With GGA-PBEsol, we obtain for ordered AlP0.4As0.6 [Cm] an E_form of -0.49 eV per atom.
With PET-OMat-S (machine-learned potential), we obtain for the neutral C interstitial in Cu3Au-type TaIr3 (32-site supercell, μ_Ir at the Ir-rich limit) a ΔE_f of 2.01 eV.
With GGA-PBEsol, we obtain for Ti substituting for B in w-BN [P63mc] (1 in 24) a largest atomic spin magnetic moment of 0.958 μ_B.
With WC, we obtain for L12 PdAu3 [Pm-3m] a volume of 16.7 Å3/atom.
With HSE06@PBE, we obtain for ZnSe [I-4m2] (biaxially strained by +1.2% in the (001) plane) a calculated maximum gap around the Fermi energy of 2.251 eV and a calculated energy gap between occupied and unoccupied states of 2.251 eV. Measurements on unstrained ZnSe (phase not stated) find a band gap of 2.7 eV (300 K, direct; zincblende and wurtzite not distinguished).
With GGA-PBE, we obtain for D019 MoRh3 a DOS within ~0.4 eV of E_F of 0.844 states/eV per atom.
Calculations on 1T-TiSe2 [P-3m1] with SCAN (remark: doubtful: it includes the strain energy of another functional's geometry) yield an E_form of -1.24 eV per atom.
Calculations on a Mn-for-Cr substitution in TiCrP [P-62m] (1 out of 9) with GGA-PBEsol yield a DOS within ~0.4 eV of E_F of 0.535 states/eV per atom.